Calculated properties

With PBEsol, harmonic, we obtain for RuTmGe (Pnma) a germanium mean force constant ⟨F⟩ calculated with PBEsol of 162 N/m.